Computed values

Crystal	Case	Method	Remark	Result
amorphous mixed oxide of indium, gallium and zinc in the atomic proportions 4:1:1	O atom (neighbours Ga at 1.85 Å (which has 5 O), In at 2.07 Å (6 O), In at 2.17 Å (6 O)), quenched structure 4, no defects, broadening of 1 eV, energy axis shifted so the ZnO peak matches experiment	r2SCAN with a full core hole	such values missed their lab check; a learned potential made the glass	O K-edge XANES onset energy at σ = 0.25 Mb 532.30 eV; centroid energy of the O K-edge absorption spectrum between 528 and 548 eV 538.47 eV; O K-edge XAS peak position (1st of 2 peaks) 534.0 eV; E$_{peak}$ (O K-edge XAS, 2nd of 2 peaks) 538.7 eV
amorphous mixed oxide of indium, gallium and zinc in the atomic proportions 5:1:3	O atom (neighbours Ga at 1.82 Å (which has 4 O), In at 2.18 Å (6 O), In at 2.21 Å (6 O); 2.76 Å from the defect) at an O vacancy (charge 0; the missing O was bonded to 2 In and 1 Zn; nearest metals In at 1.4 Å, In at 2.1 Å, Zn at 2.2 Å, In at 3.2 Å and Zn at 3.3 Å), convolved with a 1 eV broadening function, energies calibrated on the observed peak of ZnO	r2SCAN with a full core hole	such values missed their lab check; a learned potential made the glass	O K-edge XANES onset energy at σ = 0.25 Mb 532.14 eV; centroid energy of the O K-edge absorption spectrum between 528 and 548 eV 538.02 eV; O K-edge XAS peak position (1st of 2 peaks) 534.0 eV; E$_{peak}$ (O K-edge XAS, 2nd of 2 peaks) 539.2 eV
a-InGaZnO$_{4}$ model prepared by cooling at 3 K/ps	O atom (neighbours Zn at 1.97 Å (which has 4 O), In at 2.23 Å (6 O), In at 2.26 Å (6 O), In at 2.27 Å (6 O)), quenched structure 4, no defects, broadening of 1 eV, energy axis shifted so the ZnO peak matches experiment	LAK with a full core hole on r2SCAN geometries	such values missed their lab check; a learned potential made the glass	O K-edge XANES onset energy at σ = 0.25 Mb 531.59 eV; centroid energy of the O K-edge absorption spectrum between 528 and 548 eV 538.17 eV; O K-edge XAS peak position (1st of 3 peaks) 533.1 eV; E$_{peak}$ (O K-edge XAS, 2nd of 3 peaks) 537.2 eV; E$_{peak}$ (O K-edge absorption, peak 3 of 3) 539.3 eV
amorphous In-Ga-Zn oxide (In:Ga:Zn = 5:1:6)	O atom (of a hydroxyl; neighbours Zn at 2.12 Å (which has 4 O), Zn at 2.18 Å (4 O), In at 2.22 Å (5 O); H at 0.972 Å; 0.97 Å from the defect) at interstitial H (charge +1; as a hydroxyl; nearest metals Zn at 2.5 Å, Zn at 2.6 Å, In at 2.7 Å, In at 3.0 Å and Zn at 3.3 Å), 1 eV broadening, energy scale calibrated to ZnO's measured peak	r2SCAN with a full core hole	such values missed their lab check; a learned potential made the glass	O K-edge XANES onset energy at σ = 0.25 Mb 533.35 eV; centroid energy of the O K-edge absorption spectrum between 528 and 548 eV 539.16 eV; O K-edge XAS peak position (1st of 2 peaks) 535.2 eV; E$_{peak}$ (O K-edge XAS, 2nd of 2 peaks) 539.5 eV
a-InZnO (In:Zn = 1:3)	O atom (neighbours Zn at 1.99 Å (which has 4 O), Zn at 2.04 Å (5 O), Zn at 2.05 Å (5 O), In at 2.14 Å (5 O); 3.56 Å from the defect) at an O vacancy (charge 0; the missing O was bonded to 2 In and 2 Zn; nearest metals In at 1.7 Å, Zn at 2.3 Å, In at 2.5 Å, Zn at 2.6 Å and Zn at 3.1 Å), convolved with a 1 eV broadening function, energies calibrated on the observed peak of ZnO	r2SCAN with half a core hole	such values missed their lab check; a learned potential made the glass; it may ionize in a larger cell; includes a lasting rearrangement of the glass	O K-edge XANES onset energy at σ = 0.25 Mb 531.20 eV; centroid energy of the O K-edge absorption spectrum between 528 and 548 eV 538.57 eV; energy position E$_{max}$ of the only O K-edge XAS maximum 537.0 eV
amorphous mixed oxide of indium, gallium and zinc in the atomic proportions 3:1:2	O atom (neighbours Ga at 1.95 Å (which has 5 O), In at 2.05 Å (5 O), In at 2.15 Å (6 O), In at 2.35 Å (4 O); 2.9 Å from the defect) at an O vacancy (charge 0; the missing O was bonded to 3 In and 1 Zn; nearest metals Zn at 1.6 Å, In at 1.9 Å, In at 2.5 Å, In at 2.9 Å and In at 3.1 Å), convolved with a 1 eV broadening function, energies calibrated on the observed peak of ZnO	LAK with a full core hole on r2SCAN geometries	such values missed their lab check; a learned potential made the glass; it may ionize in a larger cell	O K-edge XANES onset energy at σ = 0.25 Mb 531.89 eV; centroid energy of the O K-edge absorption spectrum between 528 and 548 eV 538.56 eV; O K-edge XAS peak position (1st of 4 peaks) 534.2 eV; E$_{peak}$ (O K-edge XAS, 2nd of 4 peaks) 536.4 eV; E$_{peak}$ (O K-edge absorption, peak 3 of 4) 539.4 eV; energy position of peak 4 of 4 in the O K-edge X-ray absorption near-edge structure 543.8 eV
a-InGaO (In:Ga = 1:1)	O atom (neighbours In at 2.02 Å (which has 4 O), In at 2.06 Å (5 O), In at 2.16 Å (6 O)), quenched structure 1, no defects, broadening of 1 eV, energy axis shifted so the ZnO peak matches experiment	r2SCAN with half a core hole	such values missed their lab check; a learned potential made the glass	O K-edge XANES onset energy at σ = 0.25 Mb 531.30 eV; centroid energy of the O K-edge absorption spectrum between 528 and 548 eV 538.22 eV; O K-edge XAS peak position (1st of 3 peaks) 533.5 eV; E$_{peak}$ (O K-edge XAS, 2nd of 3 peaks) 537.2 eV; E$_{peak}$ (O K-edge absorption, peak 3 of 3) 540.9 eV
amorphous mixed oxide of indium, gallium and zinc in the atomic proportions 10:1:1	O atom (neighbours Ga at 1.87 Å (which has 4 O), In at 2.11 Å (4 O), In at 2.15 Å (5 O); 2.5 Å from the defect) at an O vacancy (charge 0; the missing O was bonded to 3 In; nearest metals In at 1.8 Å, In at 2.3 Å, In at 2.3 Å, In at 3.1 Å and In at 3.6 Å), convolved with a 1 eV broadening function, energies calibrated on the observed peak of ZnO	LAK with a full core hole on r2SCAN geometries	such values missed their lab check; a learned potential made the glass; it may ionize in a larger cell	O K-edge XANES onset energy at σ = 0.25 Mb 531.39 eV; centroid energy of the O K-edge absorption spectrum between 528 and 548 eV 538.32 eV; O K-edge XAS peak position (1st of 3 peaks) 534.2 eV; E$_{peak}$ (O K-edge XAS, 2nd of 3 peaks) 536.8 eV; E$_{peak}$ (O K-edge absorption, peak 3 of 3) 545.6 eV
a-InZnO (In:Zn = 1:1)	O atom (neighbours Zn at 1.92 Å (which has 4 O), Zn at 1.96 Å (4 O), Zn at 2.04 Å (5 O), In at 2.21 Å (5 O)), quenched structure 4, no defects, broadening of 1 eV, energy axis shifted so the ZnO peak matches experiment	r2SCAN with a full core hole	such values missed their lab check; a learned potential made the glass	O K-edge XANES onset energy at σ = 0.25 Mb 531.74 eV; centroid energy of the O K-edge absorption spectrum between 528 and 548 eV 538.69 eV; O K-edge XAS peak position (1st of 3 peaks) 534.2 eV; E$_{peak}$ (O K-edge XAS, 2nd of 3 peaks) 536.9 eV; E$_{peak}$ (O K-edge absorption, peak 3 of 3) 541.4 eV
amorphous In-Ga-Zn oxide (In:Ga:Zn = 1:3:2)	O atom (neighbours Ga at 1.85 Å (which has 5 O), Zn at 1.92 Å (4 O), Zn at 1.94 Å (4 O)), defect-free, quenched sample 3, 1 eV broadening, energy scale calibrated to ZnO's measured peak	r2SCAN with half a core hole	such values missed their lab check; a learned potential made the glass	O K-edge XANES onset energy at σ = 0.25 Mb 532.19 eV; centroid energy of the O K-edge absorption spectrum between 528 and 548 eV 539.02 eV; O K-edge XAS peak position (1st of 3 peaks) 535.3 eV; E$_{peak}$ (O K-edge XAS, 2nd of 3 peaks) 542.5 eV; E$_{peak}$ (O K-edge absorption, peak 3 of 3) 545.0 eV
amorphous mixed oxide of indium, gallium and zinc in the atomic proportions 2:2:1	hydroxyl's O at interstitial H (charge +1)	LAK with a full core hole on r2SCAN geometries	such values missed their lab check; a learned potential made the glass; some sites include a lasting rearrangement of the glass	O K-edge XAS onset energy averaged over 16 sites (at a cross section of 0.25 Mb, broadened by 1 eV, aligned to the experimental ZnO peak) 533.59 eV; oxygen K-edge X-ray absorption threshold, lowest of 16 sites, taken where the cross section reaches 0.25 Mb with 1 eV broadening and calibration against the measured peak of ZnO 532.74 eV; highest site-resolved O K-edge NEXAFS onset (16 sites, threshold of 0.25 Mb, spectra broadened by 1 eV and calibrated to the experimental peak of ZnO) 534.32 eV; O K-edge NEXAFS onset scatter (1σ, N = 16 sites) 0.41 eV; mean O K-edge onset energy of the 3 sites coordinated by 1 Ga and 1 Zn (at a cross section of 0.25 Mb, 1 eV broadening, aligned to the experimental ZnO peak) 533.78 eV; mean O K-edge onset energy of the 3 sites coordinated by 1 In and 1 Ga (at a cross section of 0.25 Mb, 1 eV broadening, aligned to the experimental ZnO peak) 533.61 eV
amorphous mixed oxide of indium, gallium and zinc in the atomic proportions 2:1:1	O atom (of a hydroxyl; neighbours Zn at 1.97 Å (which has 4 O), Zn at 2.02 Å (4 O), In at 2.24 Å (6 O); H at 1.006 Å; 1.01 Å from the defect) at interstitial H (charge +1; as a hydroxyl; nearest metals Zn at 2.2 Å, Ga at 2.4 Å, Zn at 2.4 Å, In at 2.6 Å and In at 2.8 Å), convolved with a 1 eV broadening function, energies calibrated on the observed peak of ZnO	LAK with a full core hole on r2SCAN geometries	such values missed their lab check; a learned potential made the glass	O K-edge XANES onset energy at σ = 0.25 Mb 534.03 eV; centroid energy of the O K-edge absorption spectrum between 528 and 548 eV 539.42 eV; energy position E$_{max}$ of the only O K-edge XAS maximum 539.3 eV